crystal & symmetry & case & functional & remark & result & measured \\
\hline
Sn4CGe3 & P3m1 & - & LDA & doubtful & average DOS within approximately ±0.2 eV of the Fermi level 0.251 states/eV per atom & - \\
CoNi$_{3}$ & P6$_{3}$/mmc, #194 & +1.2% (0001) biaxial strain & HSE06 & - & average DOS within approximately ±0.2 eV of the Fermi level 0.402 states/eV per atom; spin polarization ratio near the Fermi energy -49.67 %; maximum spin magnetic moment on a single atom 2.317 Bohr magnetons & unstrained CoNi3 (Fm-3m): ordered moment 1.9 μB (for Co, neutron diffraction) \\
HgInO & Cmme, #67 & - & PBEsol+D3(BJ) & - & average DOS within approximately ±0.2 eV of the Fermi level 0.343 states/eV per atom & - \\
Ge$_{2}$Mo$_{5}$Ru & P$\bar{4}$m2, #115 & - & OFR2 & - & average DOS within approximately ±0.2 eV of the Fermi level 0.692 states/eV per atom & - \\